1. EuGe2-type calcium disilicide (P-3m1): r2SCAN interband ε2 (0.5 eV) 0.01, interband ε2 (0.75 eV) 0.75, interband ε2 (1 eV) 2.7, interband ε2 (1.25 eV) 4.8, interband ε2 (1.5 eV) 6.2, interband ε2 (2 eV) 15
2. WRuRhIr (Pmmm): r2SCAN interband ε2 (3 eV) 33, interband ε2 (5 eV) 11
3. Ba3Ag2As4 (C2/m): r²SCAN+rVV10 interband ε2 (3 eV) 11, interband ε2 (5 eV) 6.5
4. tetragonal AlIn3Sr2Zn4 (P-4m2): r2SCAN interband ε2 (3 eV) 15, interband ε2 (5 eV) 4.0
5. monoclinic CCa2Mo2Si2 (C2/m): r2SCAN interband ε2 (0.5 eV) 42, interband ε2 (0.75 eV) 26, interband ε2 (1 eV) 17, interband ε2 (1.25 eV) 17, interband ε2 (1.5 eV) 16, interband ε2 (2 eV) 16
6. orthorhombic AgCa2Si3 (Fddd): r2SCAN interband ε2 (0.5 eV) 20, interband ε2 (0.75 eV) 17, interband ε2 (1 eV) 14, interband ε2 (1.25 eV) 12, interband ε2 (1.5 eV) 8.8, interband ε2 (2 eV) 12
7. orthorhombic PtRhY (Imma): r2SCAN interband ε2 (0.5 eV) 54, interband ε2 (0.75 eV) 41, interband ε2 (1 eV) 45, interband ε2 (1.25 eV) 38, interband ε2 (1.5 eV) 34, interband ε2 (2 eV) 28
8. cubic AlCoRuV (F-43m): r2SCAN interband ε2 (0.5 eV) 40, interband ε2 (0.75 eV) 22, interband ε2 (1 eV) 15, interband ε2 (1.25 eV) 20, interband ε2 (1.5 eV) 23, interband ε2 (2 eV) 28
9. NiCu5Au4 (P4/mmm): r2SCAN interband ε2 (3 eV) 7.4, interband ε2 (5 eV) 5.0
10. YPd6Zn5 (Cmmm): r2SCAN interband ε2 (3 eV) 12, interband ε2 (5 eV) 6.0
11. monoclinic BiPSi (Pc): r²SCAN+rVV10 interband ε2 (3 eV) 14, interband ε2 (5 eV) 15
12. NbAuZnAl (Pmmm): r2SCAN interband ε2 (0.5 eV) 25, interband ε2 (0.75 eV) 25, interband ε2 (1 eV) 19, interband ε2 (1.25 eV) 16, interband ε2 (1.5 eV) 14, interband ε2 (2 eV) 14
13. trigonal La2Y (P-3m1): r2SCAN interband ε2 (0.5 eV) 52, interband ε2 (0.75 eV) 45, interband ε2 (1 eV) 37, interband ε2 (1.25 eV) 35, interband ε2 (1.5 eV) 30, interband ε2 (2 eV) 23
14. tetragonal Ni2PRh4Sc2 (I4/mmm): r2SCAN interband ε2 (0.5 eV) 23, interband ε2 (0.75 eV) 18, interband ε2 (1 eV) 31, interband ε2 (1.25 eV) 44, interband ε2 (1.5 eV) 39, interband ε2 (2 eV) 28
15. tetragonal In5Mg2 (P4/mbm): r2SCAN interband ε2 (3 eV) 6.6, interband ε2 (5 eV) 1.5
16. BaLa (P4/nmm): r2SCAN interband ε2 (0.5 eV) 48, interband ε2 (0.75 eV) 37, interband ε2 (1 eV) 34, interband ε2 (1.25 eV) 26, interband ε2 (1.5 eV) 21, interband ε2 (2 eV) 14
17. Pt3Bi2Te2 (C2/m): r2SCAN interband ε2 (0.5 eV) 64, interband ε2 (0.75 eV) 50, interband ε2 (1 eV) 45, interband ε2 (1.25 eV) 38, interband ε2 (1.5 eV) 30, interband ε2 (2 eV) 21
18. tetragonal BCaFe2Si2 (P4/mmm): r2SCAN interband ε2 (3 eV) 14, interband ε2 (5 eV) 11
19. cubic CdPbYb2 (Fm-3m): r2SCAN interband ε2 (3 eV) 11, interband ε2 (5 eV) 3.4
20. orthorhombic MgRuSn (Fdd2): r2SCAN interband ε2 (0.5 eV) 0.00, interband ε2 (0.75 eV) 0.36, interband ε2 (1 eV) 16, interband ε2 (1.25 eV) 40, interband ε2 (1.5 eV) 31, interband ε2 (2 eV) 21
21. tetragonal ScTaTi2 (P4/mmm): r2SCAN interband ε2 (0.5 eV) 64, interband ε2 (0.75 eV) 61, interband ε2 (1 eV) 39, interband ε2 (1.25 eV) 28, interband ε2 (1.5 eV) 22, interband ε2 (2 eV) 18
22. orthorhombic B2CaIr2Rh (Cmmm): r2SCAN interband ε2 (0.5 eV) 31, interband ε2 (0.75 eV) 22, interband ε2 (1 eV) 24, interband ε2 (1.25 eV) 17, interband ε2 (1.5 eV) 13, interband ε2 (2 eV) 14
23. tetragonal MgSi2Yb2 (P4/mbm): r2SCAN interband ε2 (0.5 eV) 57, interband ε2 (0.75 eV) 31, interband ε2 (1 eV) 18, interband ε2 (1.25 eV) 12, interband ε2 (1.5 eV) 12, interband ε2 (2 eV) 12
24. monoclinic Ag2Au3In2 (C2/m): r2SCAN interband ε2 (3 eV) 4.9, interband ε2 (5 eV) 4.0